Within r2SCAN+rVV10, TeS$_2$ in Ama2, no. 40 is found to have an incompressibility of 14 GPa.
BaMnNb4O8 in P4/m was studied in r2SCAN, where its volume per atom equals 12.6 Å3/atom.
K9MnGa4O10(OH)4F4 in C222 was studied in r2SCAN, where its formation energy from the elements equals -1.95 eV per atom.
Within r2SCAN, MnBe3 in I4/mmm is found to have a magnetic moment increase Δμ/μ under 1% tensile volumetric strain of 3.25 %.
Within r2SCAN, α-AgF$_2$ in Pbca, no. 61 is found to have a density of 5.80 g/cc, an energy relative to competing phases of -67 meV/atom and a crystal binding energy relative to isolated atoms of 2.85 eV per atom. In the lab, it shows a density of 5.942 g/cm³ (293 K).
CoGa$_2$O$_5$ (cobalt gallium oxide) in Pnnm, no. 58 was studied in r2SCAN+U, where its calculated bandgap energy equals 1.34 eV.
CrTiMoO$_6$ (chromium titanium molybdenum oxide) in Cmmm, no. 65 was studied in PBEsol+DMFT at 600 K, paramagnetic, where its largest DMFT instantaneous local moment m$_{inst}$ along the spin quantisation axis equals 3.08 μB, its largest screened local moment along one axis from paramagnetic DMFT equals 2.90 μB and its paramagnetic bandgap E$_g$ calculated with DMFT equals 0.0 eV.
NaCaCo$_2$N$_2$ (sodium calcium cobalt nitride) in P4$_2$/nnm, no. 134 (double counting: fixed, bands: r2scan, kelvin: 600) was studied in r2SCAN+DMFT at 600 K with a fixed double counting, where its smaller of the magnetic-ion shares of the valence and conduction band edge states in DMFT, taken as 0 when no gap exists or a wide band sets it equals 0.00 %.